First-principles data

the gas-phase dissociative electron attachment e⁻ + HfCl2(NMe2)2 → HfCl2(NMe2) + NMe2⁻ was studied in r²SCAN-D4//ωB97X-D3(BJ) (remark: not checked against measurements), where its thermodynamic energy threshold E_thr at 0 K equals 3.53 eV.
the reaction AlH2Cl* → AlHCl* + H* on Al-terminated θ-CuAl2(001) was studied in rev-vdW-DF2 (remark: this method missed its lab check), where its ETS − EIS, with the adsorbed reactant as initial state equals 0.38 eV and its transition-state energy referenced to the vapor-phase reactant equals -1.39 eV.
Within r²SCAN+rVV10//rev-vdW-DF2, MoOCl2* on Si-terminated Mo3Si(110) (remark: the same calculation in rev-vdW-DF2 missed its lab check; some starts fell apart, so it may be short-lived) is found to have an Ead (negative = bound) of -3.78 eV and an energy of formation from Mo(s), HCl(g), H2O(g) and H2(g) of -2.81 eV.
Within RPBE on r²SCAN geometries, a Ti atom occupying an Al lattice site in scandium trialuminide (Al3Sc) (space group Pm-3m, no. 221) (rich limits set by the pure elements or spontaneous vacancies, ignoring other compounds) (remark: not checked against measurements) is found to have a solution energy of Ti under Al-rich conditions, relative to bulk Ti of 0.59 eV and a solution energy of Ti under Sc-rich conditions, relative to bulk Ti of 0.01 eV.
Within harmonic transition-state theory on optB88-vdW//rev-vdW-DF2, *CH3C(O)CHC(CH2)O → *CH2C(O)CHC(CH2)O + *H over Mo(111) (remark: the same calculation in rev-vdW-DF2 missed its lab check on barriers) is found to have a log10(k1/s⁻¹), forward step, T = 200 °C of 10.3, a log10(k1/s⁻¹), forward step, T = 300 °C of 10.7, a log10(k1/s⁻¹), forward step, T = 400 °C of 10.9 and a log₁₀(k_−1/s⁻¹), reverse step, per site with θ = 1 for each reacting adsorbate, T = 300 °C of 6.8.
Within r²SCAN+rVV10, Ruddlesden-Popper-type Sr4Ti3O10 ((001) film at -0.5% biaxial strain, space group Cmce) (remark: not checked against measurements) is found to have a deformation energy vs. the unstressed lattice of 10.3 meV per formula unit and a mean in-plane stress (positive for tension) of -1.6 GPa.
Within optB88-vdW//r²SCAN+rVV10, the reaction Ru(tmm)(CO)3 → Ru(tmm)(CO)2* + CO* (Ru(tmm)(CO)3 = tricarbonyl(trimethylenemethane)ruthenium) at a full inhibitor layer of aniline (bound by aniline → C6H6N* + ½ H2; 5.4 per nm²), less one molecule per cell, on clean Cu(111) surface (1.48 nm² cell) (remark: not checked against measurements; a surface atom is drawn up, over an unknown barrier; from a constrained structure, not a true saddle) is found to have an ETS − E(separated reactants) of 2.42 eV, an activation barrier from the adsorbed state of 3.06 eV and a ΔETS = ETS(with inhibitor) − ETS(without inhibitor), best site on each surface of 2.46 eV.
Within PBE0-D3(BJ)//ωB97X-D3(BJ), the gas-phase dissociative electron attachment e⁻ + GeCl2(NEtMe) → GeCl(NEtMe) + Cl⁻ (remark: not checked against measurements) is found to have a thermodynamic energy threshold E_thr at 0 K of -1.41 eV.
tantalum arsenide (TaAs) (space group I4_1md, no. 109) was studied in RPBE on rescaled r²SCAN geometries (remark: not checked against measurements), where its bulk ballistic G/A along [100] (T = 300 K) equals 0.0405 ×10¹⁵ S/m².
*OH → *H + *O on Ru(10-15), O precoverage 8.9 atoms/nm² (1.35 nm² cell) was studied in rev-vdW-DF2 (remark: this method missed its lab check on clean surfaces' barriers; the barrier may be too high, as the path starts above the reactants' lowest state; the layer rearranges into a higher form than its reference, and a lower one may exist; the search may have missed a lower arrangement of the layer), where its change in transition-state energy from the clean surface, with both energies relative to the gas equals 1.15 eV.
SiMe3Cl adsorbed on bare AlN(10-10) (coverage 1.08 per nm², reacted: split into SiC3H9 (on Al and N) and Cl (on Al), 1 Si-Cl bond opened) was studied in HSE06-D3//r²SCAN+rVV10 (remark: not checked against measurements; other products may be lower), where its reactive adsorption energy from the gas (negative if exothermic) equals -3.26 eV.
Within one-shot HSE06 on r²SCAN+rVV10 orbitals and geometries, a free-standing HfO2 slab (parent phase: antipolar orthorhombic Pbca, orientation: (100), cation layers: 6) (indexed on a 10.0 × 5.2 × 5.0 Å cell, in-plane lattice relaxed, with areas as cut, bare) (remark: not checked against measurements; the k-mesh can miss a band edge) is found to have an electron affinity E_vac − EC (bulk EC, avg. of both faces) of 2.64 eV.
An interstitial hydrogen atom at a (110)-oriented antiphase boundary in gallium arsenide (GaAs) (space group F-43m, no. 216) (after sliding sideways from the ideal structure, charge +1) was studied in r²SCAN (VASP) (remark: not checked against measurements), where its defect–fault interaction energy at the energetically preferred fault site, negative if attractive equals -0.781 eV.
Within r²SCAN+rVV10, Pca2₁ ZrO2 with 6.25% Ti on the cation sites ((001) film at -2% biaxial strain, one quasi-random Zr30Ti2O64 cell, uniform polarization reversal with the polar and spacer layers swapping roles) is found to have an average anion displacement relative to the cations of 0.611 Å and a mean effective charge of an anion over its switching displacement of -2.05 e.
Within optB88-vdW//rev-vdW-DF2, Co(CH2CHCH2) on the mixed cobalt/silicon-terminated CoSi (100) surface (remark: the same calculation in rev-vdW-DF2 missed its lab check) is found to have a formation energy (reference species: Co(s), CH4(g), H2(g)) of 2.37 eV.
Within DFT (r2SCAN), the H_O defect, a single H in place of O, in a-InGaZnO4 (charge +1, with H bonded to Ga at 1.73 Å, In at 2.11 Å, In at 2.45 Å, and 2.56 Å from the nearest O) (remark: a learned potential made the glass; this method's wavenumbers just missed their lab check) is found to have a highest harmonic vibrational frequency of H of 1402 cm^-1 and a Bader net charge on hydrogen of -0.51 e.
Within HSE06 at r²SCAN's lattice, a pair made of a S atom occupying a C lattice site and interstitial H in 4H-silicon carbide (4H polytype, charge +1, Cs symmetry, local vibrational mode: the 3rd highest of 3) is found to have a harmonic frequency of 1314 cm^-1.
An F atom (bonded to B, and to Ti of the surface; one of 2 alike) of intact adsorbed BF3 on clean (001) face of TiSi2 in the C54 structure (coverage 0.64 per nm²) was studied in r²SCAN+rVV10 (remark: the thin slab distorts; the surface is metastable, as it has a lower form), where its bond length d(F-B) equals 1.49 Å, its F(adsorbate)-Ti(surface) bond distance equals 2.20 Å and its height h above the top non-H atom of the adsorbate-free slab equals 2.0 Å.
the gas-phase silylation TiCl4 + SiHCl3 → Ti(SiCl3)Cl3 + HCl was studied in ωB97X-D3(BJ), where its entropy change from separated reactants to the transition state on the singlet potential energy surface at 298 K and 1 bar equals -149.8 J/(mol K) and its ΔZPE‡ (singlet, relative to separated reactants) equals -6.6 kJ mol⁻¹.
gaseous Hf(OEt)2⁻ (doublet, anion of: diethoxohafnium) was studied in ωB97X-D3(BJ), where its zero-point energy equals 3.775 eV.
the dissociation of adsorbed HCHO into adsorbed CH2 and O on Mo/Si-terminated tetragonal MoSi2(110) was studied in optB88-vdW//rev-vdW-DF2 (remark: not checked against measurements), where its ΔE of reaction with adsorbates at infinite separation equals -0.85 eV.
gaseous InFI2 (name: fluorodiiodoindium) was studied in binary-encounter-Bethe (BEB) theory on Hartree-Fock orbitals with an ωB97M-V threshold (remark: not checked against measurements), where its maximum of the total ionization cross section σ_ion(E) for electron collisions equals 13.8 Å² and its peak position of the electron-impact ionization cross section equals 66 eV.
Within r²SCAN+rVV10, HfO2 (Pbcn, SG 60) with tin at 18.8% of cation sites (stress-free, one quasi-random Hf26Sn6O64 cell) is found to have a mean Bader charge on Sn atoms of 2.62 e, a mean Bader charge on Hf atoms of 2.74 e and a mean Bader charge on O atoms of -1.36 e.
V on Zn's site in wurtzite ZnO (space group P63mc) (charge +3) was studied in DFT (PBEsol), where its minimum vanadium–oxygen separation r_min equals 1.74 Å, its radial force constant of the shortest V–O pair equals 22.5 eV/Å², its 2nd to 4th shortest V–O interatomic distance equals 1.75 Å and its V–O stretching force constant for the 2nd to 4th nearest O atoms equals 21.2 eV/Å².